Simulation summary

| compound | symmetry | case | functional | remark | result |
|---|---|---|---|---|---|
| Cd2Zn4STe5 | P1 | Al_Zn (site 2 of 4), 1 in 8 | DFT (PBEsol) | - | lattice constant a 4.359 Å; lattice constant b 7.505 Å; lattice constant c 11.46 Å; mean distance from the doped site to its 4 nearest neighbours 2.687 Å; change in volume per atom 1.712 % |
| TaNb6MoC4 | P3m1 | V_Mo[0], 48-atom cell, from the pure elements | SevenNet-l3i5 (machine-learned potential) | - | formation energy 3.1 eV |
| ordered Sn0.25Ge0.3125Si0.4375 | P3m1 | C_Si (site 5 of 7), 1 in 21 | PET-OMAD-S (machine-learned potential) | - | substitution energy 2.5 eV |
| TiV4W | F-43m | Nb_W, 1 in 4 | HSE06 hybrid DFT | - | density of states within about 0.4 eV of the Fermi level 1.156 states/eV per atom |
| (11-20)-oriented LaYNi4Sn2 surface | P-6m2 | 8.7 Å film | vdW-DF | doubtful: it includes the strain energy of another functional's geometry | surface energy 1.2 J/m² |
| CoPdNi | C2/m | (100) surface, 15.9 Å film | r2SCAN meta-GGA | - | net magnetic moment 1.0 μB per atom |
| lacroixite (NaAlPO4F) | - | Si_P, 1 in 4 | DD-r²SCANH | - | theoretical widest gap near the Fermi level 6.030 eV; theoretical gap between filled and empty levels 4.124 eV; net spin moment of the cell 1 μB; largest spin moment on one atom 0.432 μB |
| RbCrSnSe4 | Pm | V_Se[0] (site 2 of 4), 28-atom cell | HSE06 hybrid DFT | - | theoretical gap between filled and empty levels 0.069 eV; net spin moment of the cell 10 μB; largest spin moment on one atom 3.179 μB |